| Formula | Space group | Case | Functional | Remark | Result |
|---|---|---|---|---|---|
| In1 P1 Rb1 | C2/m | (010) surface, 10.4 Å thick film | optB88-vdW | - | calculated band gap 0.37 eV |
| Cu4 Ni1 Pt4 | I4/mmm | (001) surface, 5.5 Å thick film | DFT (r2SCAN) | - | density of states within about 0.2 eV of the Fermi level 0.902 states/eV per atom; spin polarisation near the Fermi level -28.57 %; largest spin moment on one atom 1.252 μB |
| MgHgTe2 | Pmn21 | (100) surface, 9.2 Å film | hybrid DFT (HSE06) | - | calculated smallest direct gap 2.147 eV |
| Bi1 P1 Sc2 | R-3m | - | TASK | - | density of states within about 0.4 eV of the Fermi level 0.258 states/eV per atom |
| Bi1 Sc1 Zr1 | I4/mmm | - | r2SCAN+SOC | - | density of states within about 0.4 eV of the Fermi level 0.919 states/eV per atom |
| Cu1 Ru6 Ta5 | Immm | (001) surface, 6.6 Å thick film | PET-OMat-S (machine-learned potential) | - | surface energy 2.44 J/m2 |
| Re1 S5 Se1 W2 | Cm | atomically thin sheet, layer count 2 | DFT-LDA | - | density of states within about 0.2 eV of the Fermi level 0.439 states/eV per atom |
| Cu2HgI4 | P-42m | Al substituting for Hg, 1 in 4 | DFT-LDA | doubtful: it includes the strain energy of another functional's geometry | substitution energy -0.04 eV |